Hg2Ge2P3Bi (C2) was studied in PBEsol, where its isotropic shear modulus μ (Hill approximation) equals 25.87 GPa, its modulus of elasticity (Hill average) equals 67.99 GPa, its VRH Poisson's ratio equals 0.314, its speed of sound (longitudinal, polycrystalline) equals 3.656 km/s, its speed of sound (shear waves, polycrystal) equals 1.904 km/s and its θ_D^el equals 217.9 K.